{"compound": "Ag3Sb", "space_group": "Pm-3m", "method": "PET-MAD-S 1.6 (machine-learned potential)", "Voigt–Reuss–Hill shear modulus [GPa]": 21.83, "Young's modulus (Voigt–Reuss–Hill average) [GPa]": 61.03, "elastic stiffness constant C11 [GPa]": 129.3, "elastic stiffness constant C12 [GPa]": 85.12, "elastic stiffness constant C44 [GPa]": 21.64}
{"compound": "ScTaO4", "space_group": "C2/c", "method": "HSE03", "calculated minimum direct band gap [eV]": 5.257}